| formula | symmetry | theory | formation enthalpy [eV/atom] |
|---|---|---|---|
| TlBaLaF6 | P-6 | DFT-r2SCAN | -3.82 |
| Li3BaCd2 | P6/mmm | DFT-PBEsol | -0.21 |
| PaUN2 | P4/mmm | DFT-r2SCAN | -1.64 |
| Sr2GaTaN4 | I-4 | DFT-PBE | -0.87 |